Simulation summary

| crystal | space group | theory | remark | result |
|---|---|---|---|---|
| AgBaGeZn2 | I4mm | PET-MAD-S 1.6 (machine-learned potential) | - | formation energy -0.3 eV per atom |
| tin monotelluride | R-3m | rVV10 | - | wavenumber of the lowest-lying optical phonon at the Brillouin zone centre (negative if imaginary) 43.92 cm^-1 |
| CaNiPtSi2 | I-4m2 | GGA-PBEsol | without LO-TO splitting | ω_max(Γ) 404 cm^-1 |
| Hf3OZr | Pm-3m | vdW-DF-C09 | - | V/N 18 Å³ per atom |
| CsLiSnBr2Cl4 | C2 | HSE06+BSE | - | E_b^exc of the direct-exciton ground state 2.078 eV; E_opt (first bright exciton) 2.596 eV |
| AuCuSb2Se4 | I-4 | HSE06 hybrid DFT | - | electron effective mass m* 0.60 m₀ |
| Cu4S4Zr | I-42m | DFT-LDA | - | electron effective mass m* 0.59 m₀ |
| Nb6NiRh | Pm-3 | DFT-LDA | - | average DOS within approximately ±0.2 eV of the Fermi level 0.840 states/eV per atom |